1. a-InGaZnO4 at a low density of 5.53 g/cm³, In atom (bonded to 5 O at 2.05 to 2.27 Å), defect-free, quenched sample 4: DFT (r2SCAN) (remark: such values missed their lab check, which had only other elements; a learned potential made the glass; the sign means little, as η is near 1) ¹¹⁵In nuclear quadrupole coupling constant (C_Q) 236 MHz, EFG tensor asymmetry 0.98
2. non-crystalline In-Zn oxide of metal composition In:Zn = 1:2, In atom (bonded to 4 O; to 6 O without the defect; 2.47 Å from the defect) at an O vacancy (charge 0; the missing O was bonded to 4 In; nearest metals In at 1.7 Å, In at 1.8 Å, In at 2.5 Å, Zn at 2.9 Å and In at 2.9 Å): LAK on r²SCAN geometries (remark: such values missed their lab check, which had only other elements; a learned potential made the glass; includes a lasting rearrangement of the glass) ¹¹⁵In nuclear quadrupole coupling constant (C_Q) -265 MHz
3. non-crystalline In-Zn oxide of metal composition In:Zn = 1:1, In atom (bonded to 6 O at 2.13 to 2.36 Å), defect-free, quenched sample 2: LAK on r²SCAN geometries (remark: such values missed their lab check, which had only other elements; a learned potential made the glass) ¹¹⁵In nuclear quadrupole coupling constant (C_Q) -204 MHz
4. amorphous In2O3, In atom (with a share of the trapped electrons; neighbours O at 2.05, 2.07 and 2.29 Å; nearest metal In at 2.87 Å; 1.62 Å from the defect) at an O vacancy (charge 0; the missing O was bonded to 4 In; nearest metals In at 1.6 Å, In at 1.8 Å, In at 2.2 Å, In at 2.5 Å and In at 3.6 Å): DFT (r2SCAN) (remark: such values missed their lab check, which had only other elements; a learned potential made the glass) ¹¹⁵In nuclear quadrupole coupling constant (C_Q) -382 MHz, EFG tensor asymmetry 0.84